DFT results

When LiMg$_2$ (space group P$\bar{3}$m1) (under uniaxial strain of +0.75% in the [11$\bar{2}$0] direction) is calculated with GGA-PBEsol, the V/N is 21.7 Å³/atom.